Simulation summary

[CCSD(T)//PBE0-D3(BJ)] gas-phase reaction Mo(NtBu)2Et2 → Mo(NtBu)2HEt + C2H4 (remark: not checked against measurements): reaction enthalpy ΔHr at T = 298 K = 103.6 kJ mol⁻¹
[RPBE//PBE0-D3(BJ)] gas-phase reaction MoOBr → MoBr + O (remark: not checked against measurements): reaction enthalpy ΔrH at T = 298 K = 627.8 kJ mol⁻¹
[CCSD(T)//PBE0-D3(BJ)] gas-phase reaction Si(NMe2)3(NEt2) → Si(NHEt)(NMe2)3 + C2H4 (remark: not checked against measurements): reaction enthalpy ΔHr at T = 298 K = 72.1 kJ mol⁻¹
[PBE0-D3(BJ)//ωB97X-D3(BJ)] the gas-phase silylation NbF5 + Si2Cl6 → Nb(SiCl3)F4 + SiCl3F (remark: not checked against measurements): enthalpy change of the reaction at 298 K = 23.5 kJ mol⁻¹
[ωB97M(2)//PBE0-D3(BJ)] the gas-phase reaction SiH3(OCH2CF3) → SiH2 + CF3CH2OH (remark: not checked against measurements): reaction enthalpy ΔHr at T = 298 K = 309.0 kJ mol⁻¹
[ωB97M-V//PBE0-D3(BJ)] gas-phase reaction ZrMe4 + H2O → ZrMe3(OH) + CH4 (remark: not checked against measurements): reaction enthalpy ΔHr at T = 298 K = -189.0 kJ mol⁻¹, Gibbs free energy of reaction at 298 K and 1 bar = -192 kJ mol⁻¹, Gibbs free energy of reaction at 500 K and 1 bar = -193 kJ mol⁻¹, Gibbs free energy of reaction at 700 K and 1 bar = -195 kJ mol⁻¹
[PBE0-D3(BJ)//ωB97X-D3(BJ)] gas-phase silylation Pt(CH3)3Cp + SiH4 → Pt(SiH3)(CH3)3 + CpH (remark: not checked against measurements; a species has a lower, rearranged form): enthalpy change of the reaction at 298 K = 67.9 kJ mol⁻¹
[CCSD(T)//PBE0-D3(BJ)] gas-phase reaction SiCl3(NEt2) → SiCl3(NHEt) + C2H4 (remark: not checked against measurements): reaction enthalpy ΔHr at T = 298 K = 72.4 kJ mol⁻¹
[PBE0-D3(BJ)//ωB97X-D3(BJ)] bimolecular gas-phase exchange RhCl(CO)2 + AlI3 → RhI(CO)2 + AlClI2 (remark: not checked against measurements): enthalpy change of the reaction at 298 K = -38.1 kJ mol⁻¹
[r²SCAN-D4//ωB97X-D3(BJ)] vapor-phase conversion of MoO2I2 and SiH3 into MoO2I and SiH3I by an abstraction mechanism (remark: the same calculation in ωB97M-V missed its lab check on transition metals' reaction enthalpies): enthalpy change of the reaction at 298 K = -3.5 kJ mol⁻¹
[r²SCAN+rVV10//PBE0-D3(BJ)] gas-phase reaction Al(MeCp)I2 → AlHI2 + cyclo[C(CH2)CHCHCHCH] (remark: not checked against measurements): reaction enthalpy ΔrH at T = 298 K = 214.4 kJ mol⁻¹
[PBE0-D3(BJ)] gas-phase reaction Ti(C5Me5)(OiPr)3 → Ti(C5Me5)H(OiPr)2 + Me2CO (remark: not checked against measurements): reaction enthalpy ΔHr at T = 298 K = 186.2 kJ mol⁻¹, ΔrS(298 K, 1 bar) = 193 J/(mol K)
[r²SCAN-D4//PBE0-D3(BJ)] gas-phase reaction NiI2 + NH3 → NiI(NH2) + HI (remark: not checked against measurements): reaction enthalpy ΔHr at T = 298 K = 111.9 kJ mol⁻¹
[PBE0-D3(BJ)//ωB97X-D3(BJ)] gas-phase proton-transfer reaction BCl3 + NH3 → BCl2NH2 + HCl: enthalpy change of the reaction at 298 K = -52.5 kJ mol⁻¹
[PW6B95-D3(BJ)//ωB97X-D3(BJ)] gas-phase addition reaction of MoO2Cl2 with NH3 giving MoO(NH2)(OH)Cl2 (remark: not checked against measurements): enthalpy change of the reaction at 298 K = 25.8 kJ mol⁻¹
[r²SCAN-D4//ωB97X-D3(BJ)] gas-phase reaction Si(OCH3)3(CH2CH2CH3) + Si(O)(OSiH3)2 → Si(OCH3)(OSiH3)2(OSi(OCH3)2(CH2CH2CH3)), second reactant: a molecular model of a silanone, which is an Si=O; surface modeled: silica (remark: not checked against measurements): enthalpy change of the reaction at 298 K = -335.2 kJ mol⁻¹